DFT results

Task: estimate the ωB97M-V//ωB97X-D3(BJ) result for gaseous InMe2(NMe3) (name: dimethyl(trimethylamine)indium).
Answer: cation relaxation energy (E_relaxed − E_neutral geometry) -1.05 eV and anion energy change on optimisation from the neutral molecule's geometry -0.48 eV

Task: estimate the ωB97M-V//ωB97X-D3(BJ) result for gaseous MoHF4 (name: tetrafluorohydridomolybdenum) (remark: spin-contaminated; lacks the spin-orbit correction).
Answer: ΔE_relax (cation, neutral geometry → rearranged cation geometry) -1.21 eV

Q: What does ωB97M-V//ωB97X-D3(BJ) give for gaseous GaFBr2 (name: dibromofluorogallium)?
A: The cation relaxation energy (E_relaxed − E_neutral geometry) is -0.54 eV and the anion energy change on optimisation from the neutral molecule's geometry is -1.29 eV.

Q: What does ωB97M-V//ωB97X-D3(BJ) give for gaseous SbBr2(NH2) (name: amidodibromoantimony)?
A: The cation relaxation energy (E_relaxed − E_neutral geometry) is -0.66 eV and the anion energy change on optimisation from the neutral molecule's geometry is -1.55 eV.

Q: What does ωB97M-V//ωB97X-D3(BJ) give for gaseous Fe(OH)(Me-amd) (name: (N,N'-dimethylacetamidinato)(hydroxo)iron)?
A: The cation relaxation energy (E_relaxed − E_neutral geometry) is -0.16 eV.

Q: What does ωB97M-V//ωB97X-D3(BJ) give for gaseous SnHEt (name: ethylhydridotin)?
A: The cation relaxation energy (E_relaxed − E_neutral geometry) is -0.35 eV and the anion energy change on optimisation from the neutral molecule's geometry is -0.05 eV.

Q: What does ωB97M-V//ωB97X-D3(BJ) give for gaseous MoO(NH2)2 (name: diamidooxomolybdenum) (remark: a ground state's spin is unsure)?
A: The cation relaxation energy (E_relaxed − E_neutral geometry) is -0.08 eV and the anion energy change on optimisation from the neutral molecule's geometry is -0.74 eV.

Task: estimate the ωB97M-V//ωB97X-D3(BJ) result for gaseous BrF4 (name: bromine tetrafluoride).
Answer: cation relaxation energy (E_relaxed − E_neutral geometry) -1.68 eV and anion energy change on optimisation from the neutral molecule's geometry -1.29 eV